Simulation summary

With r²SCAN+rVV10, we obtain for the band of the antisymmetric C-H stretch of CH3 bonded to Si (5 modes per cell) at the reacting site after the step O-H* + HfCl4 → O-HfCl3* + HCl on (101)-oriented α-cristobalite SiO$_2$ with 2.4 O–TMS and 2.4 OH surface groups per 100 Å² (cell area 1.6 nm²) (remark: not checked against measurements; one of several forms of this termination; the product may have lower forms) an IR intensity per cell with the field normal to the surface of 1.9 km/mol. Calculations on the band of the rock of NH2 bonded to Si (mixed with the motion of the slab's own bonds; the higher in wavenumber of 2 such; one mode per cell) at the reacting site before the step N-H* + HfCl4 → N-HfCl3* + HCl on amorphous Si3N4 with 4.3 NH2 and 4.3 NH per nm² (1.2 nm² cell) with rev-vdW-DF2 (remark: not checked against measurements; one small patch, and a learned potential made the glass) yield an IR intensity per cell with the field normal to the surface of 13 km/mol. With rev-vdW-DF2, we obtain for the band of the rock of GeH3 bonded to Si (mixed with the motion of the slab's own bonds; 4 modes per cell) at the reacting site after the step Ge2H6(g) → GeH3* + GeH3* (at two top atoms that face each other across a trough (bare Si and bare Si)) on (110)-oriented silicon with hydrogen surface termination outside the reaction site (cell area 1.3 nm²) (remark: not checked against measurements; the product may have lower forms; less sure, as it couples to atoms that were held) an IR intensity per cell with the field normal to the surface of 1.7 km/mol.